First-principles data

BaSrMg4Ag6 (P6/mmm), +1.5% biaxial strain in the (10-10) plane / r2SCAN / density of states within about 0.4 eV of the Fermi energy 0.444 states/eV per atom / direction-averaged in-plane stress σip (positive for tension) 1.361 GPa
LuScS2O6ClF (Pm, No. 6) / r2SCAN (remark: doubtful: the cell and its end members may not have kept one structure) / energy relative to the composition-weighted average of Sc2S2O6ClF and Lu2S2O6ClF in their Pm forms -1.923 meV per atom
Sn2GeSi (P3m1, No. 156) / HSE12s / density of states within about 0.2 eV of the Fermi energy 0.156 states/eV per atom / average Fermi velocity 4.476 10⁵ m/s
SnB2Se4 (I422, No. 97) / PBEsol / D_calc 5.201 g/cm3 / mean distance to the closest neighbouring atom 2.215 Å / length of lattice vector a 7.301 Å / lattice constant c 5.465 Å / average nearest-neighbor distance at the 8-coordinate Sn site 3.097 Å
CdZn4Te5 (R3m, No. 160) / HISS / minimum optical phonon frequency ω_min at the Γ point (imaginary modes negative) 28.33 1/cm
Ge2SSeTe2 (P3m1) / rVV10 / formation energy -0.03 eV atom⁻¹
Ga2AlBSb4 (I-42m) / r2SCAN / hole effective mass (harmonic mean over directions) 0.128 m₀
F (C2/m), at 3 GPa / PBEsol+D3(BJ) / V/N 11.6 Å³/atom
Cr2O3 (R-3c) / PBEsol (remark: not the ground state) / largest local spin magnetic moment μ_spin 2.561 μ_B [observed: ordered moment 2.8 μB (corundum, for Cr, neutron diffraction)]
Ti3Ni2Ga (P4/mmm, No. 123) / vdW-DF-cx (remark: doubtful: it includes the strain energy of another functional's geometry) / formation energy -0.42 eV atom⁻¹
MnCoNi2Te8 (C2/m) / rVV10 (remark: not the ground state) / density of states within about 0.4 eV of the Fermi energy 0.603 states/eV per atom / degree of spin polarisation around EF -9.61 % / VRH shear modulus G 17.08 GPa / polycrystalline Young's modulus (Hill) 45.38 GPa / highest phonon frequency at q = 0 for the cell used in the calculation 221.0 1/cm / largest local spin magnetic moment μ_spin 2.843 μ_B
IrRuCu2Al4 (Cmm2) / r2SCAN / D_calc 8.293 g/cm3 / mean distance to the closest neighbouring atom 2.544 Å / length of lattice vector a 5.079 Å / unit cell dimension b 8.091 Å / lattice constant c 5.149 Å / average nearest-neighbor distance at the 14-coordinate Ru site 2.753 Å
MgPtPd2 (P4/mmm, No. 123), biaxially strained by +2% in the (001) plane / optPBE-vdW (remark: without LO-TO splitting) / top zone-centre optical mode 247 1/cm
Cs2H2FCl3 (Fmm2, No. 42) / r2SCAN / V/N 28.1 Å³/atom
Cr2FeAl (Pmmm, No. 47), biaxially strained by +1.2% in the (001) plane / SCAN+rVV10 (remark: doubtful) / density of states within about 0.2 eV of the Fermi energy 0.480 states/eV per atom / average Fermi velocity 2.968 10⁵ m/s / degree of spin polarisation around EF -59.07 % / largest local spin magnetic moment μ_spin 2.699 μ_B / strain-induced change in total energy 4.659 meV per atom / direction-averaged in-plane stress σip (positive for tension) -1.130 GPa
Mg2STe (R3m, No. 160) / BEEF-vdW / V/N 28.6 Å³/atom
Gd3GaO6 (R3, No. 146) / PBEsol / D_calc 7.929 g/cm3 / mean distance to the closest neighbouring atom 2.096 Å / length of lattice vector a 5.652 Å / lattice constant c 14.47 Å / avg. distance from Ga to its 6 NNs 2.039 Å / avg. distance from Gd to its 6 NNs 2.313 Å
Ti3Cu4Ge2 (P-62m) / PBEsol (remark: doubtful) / ρ(300 K) 93.8 μΩ cm
InAuSb2 (Pmm2, No. 25) / mBEEF / calculated band-gap energy 0.00 eV
Mg2SeS (P4/mmm, No. 123), 3/3 superlattice / r2SCAN / isotropic average of the lattice thermal conductivity tensor at 300 K 6.258 W/m-K / κL perpendicular to c at 300 K 6.976 W/m-K / c-axis lattice thermal conductivity at 300 K 4.823 W/m-K / average κL at 300 K (isotopically pure) 6.383 W/m-K
In4GaP3Sb2 (R3m, No. 160), biaxially strained by -0.8% in the (11-20) plane / r²SCANh+SOC / V/N 27.7 Å³/atom
MgCd3Te3Se (Pm) / r2SCAN / conduction-band effective mass 0.13 m₀
CdInAsS (R3m, No. 160) / mBJ / hole effective mass (harmonic mean over directions) 0.221 m₀
CaCdO2 (R-3m, No. 166) / PET-OMAD-S (machine-learned potential) / VRH shear modulus G 55.00 GPa / polycrystalline Young's modulus (Hill) 143.5 GPa / stiffness matrix element C11 212.1 GPa / stiffness matrix element C12 88.56 GPa / stiffness matrix element C13 80.14 GPa / stiffness matrix element C33 183.8 GPa